{"formula": "orthorhombic (Pca2_1) HfO2(001) ferroelectric capacitor with Mo(110) electrodes at zero bias", "case": "8 cation planes thick, bcc Mo strained to fit the film, abrupt single-domain model, polarization counted from cubic fluorite, with 1/2 O added for each outermost cation at its top interface, polarized away from the top interface", "xc": "r2SCAN+rVV10", "remark": "not checked against measurements", "Δ(E_CBM − E_F) at the top interface relative to the stoichiometric termination [eV]": -0.17}
{"formula": "ferroelectric orthorhombic (Pca2_1) Hf0.5Zr0.5O2(001) sandwiched between RuAl(110) electrodes under short-circuit conditions", "case": "8 cation planes thick, ordered alloy, CsCl-type RuAl strained to fit the film, abrupt single-domain model, polarization counted from cubic fluorite, with 1 O added for each outermost cation at its top interface, polarized toward the top interface", "xc": "RPBE on r2SCAN+rVV10 geometries", "remark": "not checked against measurements", "Δ(E_CBM − E_F) at the top interface relative to the stoichiometric termination [eV]": -0.13}
{"formula": "MFM capacitor at V = 0 (film: Pca21 Hf0.5Zr0.5O2 (001), both electrodes: TaN (111) with Ta termination)", "case": "ordered alloy slab spanning 8 cation planes, NaCl-structure TaN constrained to the film's in-plane lattice, one domain, abrupt interfaces, 1/2 extra fluorine per outermost cation at the top interface, P referenced to cubic fluorite and pointing away from that interface", "xc": "r2SCAN+rVV10", "remark": "not checked against measurements; an electrode reconstructed; an electrode reconstructed in the reference capacitor", "Δ(E_CBM − E_F) at the top interface relative to the stoichiometric termination [eV]": 0.34}
{"formula": "orthorhombic (Pca2_1) Hf0.5Zr0.5O2(001) ferroelectric capacitor with Mo(110) electrodes at zero bias", "case": "8 cation planes thick, ordered alloy, bcc Mo strained to fit the film, abrupt single-domain model, polarization counted from cubic fluorite, with Sr in place of all the outermost cations and 1 O removed for each outermost cation at its top interface, polarized toward the top interface", "xc": "RPBE on r2SCAN+rVV10 geometries", "remark": "not checked against measurements; the film became distorted at an interface", "Δ(E_CBM − E_F) at the top interface relative to the stoichiometric termination [eV]": 1.10}
{"formula": "FE Hf0.5Zr0.5O2(001) (Pca2_1) between Si-terminated CoSi2(001) plates with no voltage across them", "case": "8 cation planes thick, ordered alloy, fluorite-type CoSi2 strained to fit the film, abrupt single-domain model, polarization counted from cubic fluorite, with 1/2 O removed for each outermost cation at its top interface, polarized toward the top interface", "xc": "PBEsol on r2SCAN+rVV10 geometries", "remark": "not checked against measurements; the electrode is strained by up to 5.1%", "Δ(E_CBM − E_F) at the top interface relative to the stoichiometric termination [eV]": -0.17}
{"formula": "a shorted capacitor of polar (Pca21) HfO2 (001) between Ti-ended TiN(111) electrodes", "case": "8 cation planes thick, rock-salt TiN strained to fit the film, abrupt single-domain model, polarization counted from cubic fluorite, with 1/2 O removed and 1/2 F added for each outermost cation at its top interface, polarized toward the top interface", "xc": "PBEsol on r2SCAN+rVV10 geometries", "remark": "not checked against measurements", "Δ(E_CBM − E_F) at the top interface relative to the stoichiometric termination [eV]": -0.24}